Simulation summary

Formula & Space group & Case & Functional & Remark & Result \\
\hline
layered hexagonal (held flat) Al0.67Sc0.33N with Zn on 8.33% of the cation sites and Si on 8.33% of the cation sites & - & stress-free, one quasi-random Al24Sc16Si4Zn4N48 cell & r²SCAN+rVV10 & - & ECN(Al) 4.4; average bond length of Al 1.964 Å; ECN(Sc) 4.8; average bond length of Sc 2.110 Å; ECN(Si) 4.3; average bond length of Si 1.851 Å \\
amorphous In-Zn oxide (In:Zn = 5:1) & - & O atom (bonded to 4 In; 3.60 Å from the defect) at an O vacancy with one H 2.8 Å away (charge -1; as H on metal; the missing O was bonded to 3 In; the metals nearest to the vacant site are In at 1.5 Å, In at 1.9 Å, In at 2.3 Å, In at 2.8 Å and In at 3.4 Å) & r2SCAN & not checked against measurements; a learned potential made the glass; metals trap two of the electrons, and in HSE06 such forms are almost never as stable as charge +1; without the cell's charged background, about 0.2 eV higher per unit of positive charge; with the core hole its sign may differ & initial-state O 1s core-level binding energy shift relative to the O average in the defect-free film -0.21 eV; initial-state contribution to the O 1s binding energy shift, referenced to the same atom with no defect present -0.10 eV \\
ZnInGaO4 & #160 & La_In, ordered structure, neutral charge state, defect concentration 1×10²⁰ cm⁻³ & PBEsol (partly with r²SCAN force constants) + T-matrix and Boltzmann transport & the same calculation in r2SCAN missed its lab check; the real, disordered material conducts heat much less well & average mass-only phonon-defect scattering rate at 3 THz 3.5 ns⁻¹ \\
a Si vacancy near the interface of SiO2 on Si(111) & - & 7.8 Å into the Si from interface 2, at a site bonded to 4 Si, Fermi level at the VBM of Si, against Si & HISS & one site in one model; not checked against measurements & defect formation energy in charge state +2 4.32 eV; defect formation energy in charge state +1 4.37 eV; defect formation energy in charge state -2 6.96 eV \\
tetragonal (P42/nmc) ZrO2 with Al on 12.5% of the cation sites and compensating vacancies on 3.12% of the O sites, with the dopants filling adjacent cation planes in turn, normal to the polar phase's c axis & - & stress-free, Zr28Al4O62 cell & HSE06 on r²SCAN+rVV10 geometries & the same calculation in r2SCAN+rVV10 missed its lab check; the polar phase is strongly distorted & energy above the polar orthorhombic phase (Pca2_1) -12.8 meV per formula unit \\
amorphous In-Zn oxide (In:Zn = 1:1) & - & Zn atom (bonded to 4 O; 2.62 Å from the defect) at interstitial H (charge -1; as a hydroxyl; nearest metals Zn at 2.5 Å, Zn at 2.6 Å, Zn at 2.7 Å, In at 2.9 Å and Zn at 3.2 Å) & HSE06 on r²SCAN geometries & such values missed their lab check; a learned potential made the glass; it may ionize in a larger cell; metals trap two of the electrons, and in HSE06 such forms are almost never as stable as charge +1 & electric quadrupole interaction constant C_Q(⁶⁷Zn) 15.9 MHz \\
amorphous In-Ga oxide (In:Ga = 2:1) & - & Ga atom (bonded to 5 O; 3.27 Å from the defect) at interstitial H (charge -1; as a hydroxyl; nearest metals Ga at 2.3 Å, Ga at 2.4 Å, In at 2.6 Å, In at 2.8 Å and Ga at 3.0 Å) & LAK on r²SCAN geometries & such values missed their lab check; a learned potential made the glass; it may ionize in a larger cell; metals trap two of the electrons, and in HSE06 such forms are almost never as stable as charge +1; includes a lasting rearrangement of the glass; the sign means little, as η is near 1 & nuclear quadrupole coupling constant C_Q of ⁷¹Ga 8.0 MHz \\
zinc-blende ZnS & #216 & Ti_i & DD-RSH-CAM & the guest may have taken a host atom's site & shortest Ti–S separation, defect charge 0 2.45 Å \\
CoSi2 & #225 & randomly distributed Ir_Co substitutional defects, defect-to-lattice-site ratio 12.1:100, corresponding to 36% of the cobalt positions & PBEsol & a cell changed shape, which a film might not allow & ρ_calc 6.74 g/cm3; relative volume difference from the pristine crystal with the same number of sites (uncertain by 0.5 percentage points or more) 7.2 % \\
gas-phase dissociation SiCl3(hfac) → SiCl2(hfac) + Cl & - & hfac: hexafluoroacetylacetonato & r²SCAN-D4//ωB97X-D3(BJ) & not checked against measurements & bond dissociation energy (BDE) at 0 K 2.30 eV \\
alpha-Al2O3 & - & V_O-Y_Al, charge -1, spin 1/2, about C1 symmetry, nucleus: O with 4 Al at 1.84 to 2.05 Å, 2.99 Å from the atom with the most spin & DD-PBE0 on HSE06 geometries & - & isotropic hyperfine interaction with the oxygen-17 nucleus -57.3 MHz; ¹⁷O anisotropic HFCC A_aniso (A∥ = A_iso + 2A_aniso) -5.14 MHz; quadrupolar coupling constant χ of oxygen-17 2.59 MHz; Voronoi spin population of the atom 0.042 electrons \\
monoclinic As2Se3 & P21/c & vanadium (V, which isn't a vacancy) on As's site, on the 4e site with 3 Se neighbours at a mean 2.42 Å & r²SCAN+rVV10 with HSE06 band edges & less sure for a partly filled d or f shell; this method missed its lab check & (+/0) donor level above the valence band 0.56 eV; (+/0) donor level below the conduction band 1.44 eV; (0/-) acceptor level above the valence band 1.35 eV; (0/-) acceptor level below the conduction band 0.65 eV \\
crystalline GaP (F-43m) containing 6.25 Be_Ga impurities per hundred Ga sites (1.5×10²¹ cm⁻³) & - & regularly spaced neutral dopants, constrained to the pristine r2SCAN cell, no SO coupling & TASK on r²SCAN geometries & not checked against measurements & energy of the L valley above the CBM (undoped) 0.239 eV; conduction valley shift (EL − Ec)_doped − (EL − Ec)_undoped -0.015 eV; Γ-valley energy relative to the conduction band minimum in the undoped host 0.808 eV; doping-induced shift of the Γ valley relative to the conduction band edge -0.008 eV \\
Al3Sc & Pm-3m & Os on Al's site & PBEsol on r²SCAN geometries & not checked against measurements & solution energy of Os relative to bulk Os and bulk Al 0.00 eV \\
amorphous Ga2O3 (a-Ga2O3) & - & O atom (bonded to 3 Ga at 1.83 to 1.96 Å), defect-free, melt-quenched sample 7 & r²SCAN with semicore states & such values missed their lab check; a learned potential made the glass & ¹⁷O NMR quadrupolar coupling parameter C_Q 6.14 MHz \\
polar Pca2₁ Hf0.75Zr0.25O2 containing Y on 12.5% of cation sites together with compensating O-site vacancies on 3.12% of O sites & - & unstressed, one Hf21Zr7Y4O62 special quasi-random structure, single-domain, long axis labelled 1, positive 3 along the polarization relative to the fluorite parent phase & HSE06 & not checked against measurements & C44 78 GPa; C55 59 GPa; C66 100 GPa \\
the aqueous cleavage of the Si-N bond of SiF3-NHSi(CH3)3 (a cluster model of SiCN) by H3PO4 & - & 3 further explicit waters, etchant at 1 mol/L, associative path & LC-ωPBE-D3(BJ)/SMD//B3LYP-D4 & this method missed its lab check & Gibbs energy change ΔG for forming the prereaction complex from the separated reactants at 25 °C 31.7 kJ/mol; Gibbs energy change from the separated reactants to the first intermediate (adduct) at 25 °C 12.2 kJ/mol; Gibbs free energy of the second transition state (H transfer) relative to the separated reactants at 25 °C 16.7 kJ/mol; ΔG of the second intermediate vs. separated reactants (adduct, 25 °C) -15.6 kJ/mol; TS3 free energy referenced to the free reactants (Si-O bond making, 25 °C) 2.6 kJ/mol; relative free energy ΔG of the adduct INT3 at 25 °C with the separated reactants as reference -42.4 kJ/mol \\
a single Sb adatom on bare InAs(110) & - & - & transition-state theory on r²SCAN+rVV10 & this method missed its lab check on barriers & hopping rate per path in the second easiest direction at 25 °C 2.7e-06 s⁻¹; hopping rate per path in the second easiest direction at 100 °C 0.011 s⁻¹; hopping rate per path in the second easiest direction at 250 °C 150 s⁻¹; hopping rate per path in the second easiest direction at 400 °C 30000 s⁻¹ \\
F⁻ attack on a Zr(OH)F2-OZr(OH)3 cluster representing ZrO2 with Zr–O bond rupture in aqueous medium & - & 1 M etchant, 3 more waters treated explicitly, bond from the metal to the incoming group forms first & r²SCAN-D4/SMD//B3LYP-D4 & this method missed its lab check; includes the metal's uptake of water; the metal may hold too few waters; forms with a further bridge, which can be much lower, were left out & ΔG of the product complex vs. separated reactants (25 °C) -86.5 kJ/mol \\
monoclinic ZrO2 & P21/c & C on O's site next to C on O's site, charge +1, spin 1/2, on the O site with 3 Zr at a mean 2.09 Å and the O site with 3 Zr at a mean 2.09 Å, about C1 symmetry & PBEsol on HSE06 geometries & - & sum of C atomic spin populations 0.43 electrons; sum of O atomic spin populations 0.20 electrons; sum of Zr atomic spin populations 0.37 electrons \\
Si0.5Ge0.5(100), with OH on each dimer's Si and H on its Ge, on alternate sides of the row & - & band of the O-H stretch of hydrogen-bonded OH bonded to Si (2 modes per cell) at the reacting site after the step O-H* + MoO2Cl2 → O-MoO2Cl* + HCl, cell area 1.2 nm² & rev-vdW-DF2 & one random arrangement of the alloy; the product may have lower forms & mean harmonic wavenumber weighted by IR intensity 3539 1/cm \\
fluorinated m-HfO2(001) with 7.6 bridging F/nm² & - & S atom (bonded to H and C, and to Hf of the surface; donating an H bond to O) of intact adsorbed EtSH, surface coverage 0.95 nm⁻² & r²SCAN+rVV10 & one of several forms of this termination; the surface is metastable, as it has a lower form & S–H bond length 1.36 Å; S–C bond length 1.83 Å; d(S–Hf_surf) 2.75 Å; length of the hydrogen bond donated to oxygen, measured between H and the acceptor 2.01 Å; height above the topmost non-hydrogen atom of the adsorbate-free surface 1.5 Å \\
hydroxyl-terminated wurtzite ZnO(0001) with bridging OH at a surface density of 5.6 nm⁻² & - & surface Zn atom (bonded to 3 O; 1.3 Å below the adsorbate-free surface's top heavy atom) beside reacted AlEt3 (split into C4H10Al (on O) and C2H5 (on Zn)), surface coverage 0.92 nm⁻² & HSE06 ΔSCF on r²SCAN+rVV10 geometries & its lab check passed, but had no case like this; the slab has an unscreened polarization field; the slab's own field lowers the top's lines by roughly 0.2 eV against the substrate's; other products may be lower & binding energy offset of the zinc 2p3/2 photoemission peak from the substrate's own peak 0.49 eV \\
Hf(NH2)Br3* → Hf(NH)Br3* + H* on Hf/N-terminated HfN(100) & - & - & harmonic transition-state theory on RPBE//rev-vdW-DF2 & - & log10 kf(200 °C) in s⁻¹ -0.5; log10 kf(300 °C) in s⁻¹ 1.9; log10 kf(400 °C) in s⁻¹ 3.6; lg(k_rev/s⁻¹) at 300 °C, site-normalised, unit coverages -3.3 \\